r2SCAN+SOC run on Cs2RbVF6 in #166 finished: magnetic anisotropy constant = -0.12 MJ/m³, magnetic anisotropy energy = -0.14 meV per magnetic atom
r2SCAN+SOC run on MnRhPdPt in #47 finished: magnetic anisotropy constant = 2.63 MJ/m³, magnetic anisotropy energy = 0.95 meV per magnetic atom
r2SCAN+SOC run on FeCo8 in #139 finished: magnetic anisotropy constant = 0.051 MJ/m³, magnetic anisotropy energy = 0.0035 meV per magnetic atom
r2SCAN+SOC run on Zr2VPt in #123 finished: magnetic anisotropy constant = -1.18 MJ/m³, magnetic anisotropy energy = -0.55 meV per magnetic atom
r2SCAN+SOC run on Mn3NiPd4 in #69 finished: magnetic anisotropy constant = 0.38 MJ/m³, magnetic anisotropy energy = 0.068 meV per magnetic atom
r2SCAN+SOC run on CuCrV4O12 in #5 finished: magnetic anisotropy constant = 0.0047 MJ/m³, magnetic anisotropy energy = 0.0068 meV per magnetic atom
r2SCAN+SOC run on V3AuC in Pm-3m finished: magnetic anisotropy constant = 0.55 MJ/m³, magnetic anisotropy energy = 0.074 meV per magnetic atom
r2SCAN+SOC run on Zr3Co2NiAl3 in P-62m finished: magnetic anisotropy constant = -0.12 MJ/m³, magnetic anisotropy energy = -0.051 meV per magnetic atom
r2SCAN+SOC run on Cs2GdYO4 in #164 finished: magnetic anisotropy constant = 0.035 MJ/m³, magnetic anisotropy energy = 0.032 meV per magnetic atom
r2SCAN+SOC run on Ca3Co7B2 in #166 finished: magnetic anisotropy constant = 0.098 MJ/m³, magnetic anisotropy energy = 0.014 meV per magnetic atom
r2SCAN+SOC run on FeRh5 in #12 finished: magnetic anisotropy constant = 0.99 MJ/m³, magnetic anisotropy energy = 0.50 meV per magnetic atom
r2SCAN+SOC run on Li2MnS3 in #12 finished: magnetic anisotropy constant = 0.0049 MJ/m³, magnetic anisotropy energy = 0.0029 meV per magnetic atom
r2SCAN+SOC run on Ca2Ni15Zn2 in R-3m finished: magnetic anisotropy constant = 1.73 MJ/m³, magnetic anisotropy energy = 0.17 meV per magnetic atom, magnetic anisotropy field = 12 T, magnetic hardness parameter = 4.14, bound on the energy product = 25 kJ/m³
r2SCAN+SOC run on Ni14CuZn in Amm2 finished: magnetic anisotropy constant = 0.020 MJ/m³, magnetic anisotropy energy = 0.0016 meV per magnetic atom
r2SCAN+SOC run on La12Co6Sn in #204 finished: magnetic anisotropy constant = 0.062 MJ/m³, magnetic anisotropy energy = 0.034 meV per magnetic atom
r2SCAN+SOC run on Fr2KMoCl6 in Fm-3m finished: magnetic anisotropy constant = 0.0002 MJ/m³, magnetic anisotropy energy = 0.0004 meV per magnetic atom
r2SCAN+SOC run on MnSO4 in Pnma finished: magnetic anisotropy constant = 0.011 MJ/m³, magnetic anisotropy energy = 0.0050 meV per magnetic atom
r2SCAN+SOC run on Ni3Pt4Al2 in #12 finished: magnetic anisotropy constant = 1.75 MJ/m³, magnetic anisotropy energy = 0.44 meV per magnetic atom
r2SCAN+SOC run on Nb5Mo4Co in #123 finished: magnetic anisotropy constant = 0.073 MJ/m³, magnetic anisotropy energy = 0.075 meV per magnetic atom
r2SCAN+SOC run on La3MnN5 in #140 finished: magnetic anisotropy constant = 0.066 MJ/m³, magnetic anisotropy energy = 0.055 meV per magnetic atom
r2SCAN+SOC run on NiPd8Cu2 in #12 finished: magnetic anisotropy constant = 0.42 MJ/m³, magnetic anisotropy energy = 0.40 meV per magnetic atom, magnetic anisotropy field = 4.5 T, magnetic hardness parameter = 3.09, bound on the energy product = 11 kJ/m³
r2SCAN+SOC run on Ni3Pd2AuSe8 in #160 finished: magnetic anisotropy constant = -0.012 MJ/m³, magnetic anisotropy energy = -0.0069 meV per magnetic atom
r2SCAN+SOC run on CoIr5 in #189 finished: magnetic anisotropy constant = 4.07 MJ/m³, magnetic anisotropy energy = 2.1 meV per magnetic atom
r2SCAN+SOC run on FeCoAlSi in #47 finished: magnetic anisotropy constant = 0.016 MJ/m³, magnetic anisotropy energy = 0.0044 meV per magnetic atom
r2SCAN+SOC run on Co3N in #182 finished: magnetic anisotropy constant = -0.22 MJ/m³, magnetic anisotropy energy = -0.018 meV per magnetic atom
r2SCAN+SOC run on Rh2Pd3Pt2 in #2 finished: magnetic anisotropy constant = 1.73 MJ/m³, magnetic anisotropy energy = 0.56 meV per magnetic atom, magnetic anisotropy field = 8.5 T, magnetic hardness parameter = 2.88, bound on the energy product = 52 kJ/m³
r2SCAN+SOC run on NbCr2P in #63 finished: magnetic anisotropy constant = 0.033 MJ/m³, magnetic anisotropy energy = 0.0057 meV per magnetic atom
r2SCAN+SOC run on Nb4FeCo in I422 finished: magnetic anisotropy constant = 0.26 MJ/m³, magnetic anisotropy energy = 0.076 meV per magnetic atom
r2SCAN+SOC run on Fe3Ni12Pd in #123 finished: magnetic anisotropy constant = -0.13 MJ/m³, magnetic anisotropy energy = -0.0099 meV per magnetic atom
r2SCAN+SOC run on Ni2Pt6Ga in C2/m finished: magnetic anisotropy constant = 1.22 MJ/m³, magnetic anisotropy energy = 0.49 meV per magnetic atom, magnetic anisotropy field = 12 T, magnetic hardness parameter = 5.00, bound on the energy product = 12 kJ/m³
r2SCAN+SOC run on CoS in #176 finished: magnetic anisotropy constant = 0.43 MJ/m³, magnetic anisotropy energy = 0.10 meV per magnetic atom
r2SCAN+SOC run on GdInTeSe in #160 finished: magnetic anisotropy constant = 0.088 MJ/m³, magnetic anisotropy energy = 0.068 meV per magnetic atom